{"formula": "antiparallel bilayer of Bi2Te3 midway between AbCaB CbAcB and AbCaB AcBaC stacking", "case": "sites labeled bottom to top, uppercase for anions and lowercase for cations", "xc": "r2SCAN+rVV10", "remark": "not checked against measurements", "energy relative to AbCaB CbAcB stacking [meV per unit cell]": 29.53, "perpendicular distance between facing atomic planes of neighbouring layers [Å]": 3.265}